Calculated properties

According to GGA-PBEsol, AlIn₂P₂Sb(11-20) (#164) (film thickness 5.7 Å) has a theoretical band gap of 0.00 eV.